Simulation summary

Q: What does ωB97M-V/SMD//B3LYP-D4 give for the first transition state in the aqueous cleavage of the Si-F bond of Si(OSiH3)3-F (a cluster model of fluorinated SiO2) by HO2⁻ (keeping its O-O bond) (3 further explicit waters, etchant at 1 mol/L, associative path; at this point: Si-O forms) (remark: the vibrations don't confirm a saddle)?
A: The bond order (Wiberg) of the Si–F linkage to the departing fragment is 0.59, the IAO charge on the central Si atom is 1.97 e, the IAO partial charge of the leaving fluorine atom is -0.60 e and the WBI(Si–O, forming) is 0.10.

Q: What does ωB97M-V/SMD//B3LYP-D4 give for the intermediate in the aqueous cleavage of the Si-F bond of Si(OH)3-F by acid hydrolysis with H3O⁺ (3 further explicit waters, etchant at 1 mol/L, associative path; at this point: adduct)?
A: The bond order (Wiberg) of the Si–F linkage to the departing fragment is 0.54, the IAO charge on the central Si atom is 1.95 e and the IAO partial charge of the leaving fluorine atom is -0.63 e.

Task: estimate the ωB97M-V/SMD//B3LYP-D4 result for the first intermediate in the aqueous cleavage of the Si-F bond of Si(OH)F2-F by water (3 further explicit waters, in pure water, associative path; at this point: adduct).
Answer: bond order (Wiberg) of the Si–F linkage to the departing fragment 0.52, IAO charge on the central Si atom 2.03 e and IAO partial charge of the leaving fluorine atom -0.65 e

Q: What does ωB97M-V/SMD//B3LYP-D4 give for the third transition state in the aqueous cleavage of the Si-F bond of Si(OSiH3)2(OH)-F (a cluster model of fluorinated SiO2) by water (helped by HF) (3 further explicit waters, etchant at 1 mol/L, associative path; at this point: Si-F breaks and H transfer)?
A: The bond order (Wiberg) of the Si–F linkage to the departing fragment is 0.24, the IAO charge on the central Si atom is 1.90 e and the IAO partial charge of the leaving fluorine atom is -0.61 e.

Task: estimate the ωB97M-V/SMD//B3LYP-D4 result for the first transition state in the aqueous cleavage of the Si-F bond of Si(OH)2F-F by water (3 further explicit waters, in pure water, associative path; at this point: Si-O forms).
Answer: bond order (Wiberg) of the Si–F linkage to the departing fragment 0.61, IAO charge on the central Si atom 2.01 e, IAO partial charge of the leaving fluorine atom -0.59 e and WBI(Si–O, forming) 0.19

Task: estimate the ωB97M-V/SMD//B3LYP-D4 result for the first intermediate in the aqueous cleavage of the Si-F bond of Si(OSiH3)3-F (a cluster model of fluorinated SiO2) by water (helped by NH3) (3 further explicit waters, etchant at 1 mol/L, associative path; at this point: adduct).
Answer: bond order (Wiberg) of the Si–F linkage to the departing fragment 0.48, IAO charge on the central Si atom 1.91 e and IAO partial charge of the leaving fluorine atom -0.62 e

Q: What does ωB97M-V/SMD//B3LYP-D4 give for the second transition state in the aqueous cleavage of the Si-F bond of Si(OSiH3)(OH)2-F (a cluster model of fluorinated SiO2) by water (3 further explicit waters, in pure water, associative path; at this point: H transfer)?
A: The bond order (Wiberg) of the Si–F linkage to the departing fragment is 0.50, the IAO charge on the central Si atom is 1.92 e and the IAO partial charge of the leaving fluorine atom is -0.65 e.

Q: What does ωB97M-V/SMD//B3LYP-D4 give for the second transition state in the aqueous cleavage of the Si-F bond of Si(OH)3-F by water (helped by NH4⁺) (3 further explicit waters, etchant at 1 mol/L, associative path; at this point: H transfer)?
A: The bond order (Wiberg) of the Si–F linkage to the departing fragment is 0.49, the IAO charge on the central Si atom is 1.93 e and the IAO partial charge of the leaving fluorine atom is -0.66 e.

Task: estimate the ωB97M-V/SMD//B3LYP-D4 result for the intermediate in the aqueous cleavage of the Si-F bond of Si(OSiH3)3-F (a cluster model of fluorinated SiO2) by HO2⁻ (keeping its O-O bond) (3 further explicit waters, etchant at 1 mol/L, associative path; at this point: adduct).
Answer: bond order (Wiberg) of the Si–F linkage to the departing fragment 0.44, IAO charge on the central Si atom 1.89 e and IAO partial charge of the leaving fluorine atom -0.62 e

Q: What does ωB97M-V/SMD//B3LYP-D4 give for the third transition state in the aqueous cleavage of the Si-F bond of SiH3-F by water (3 further explicit waters, in pure water, associative path; at this point: Si-F breaks and 2 H transfers)?
A: The bond order (Wiberg) of the Si–F linkage to the departing fragment is 0.33, the IAO charge on the central Si atom is 1.04 e and the IAO partial charge of the leaving fluorine atom is -0.66 e.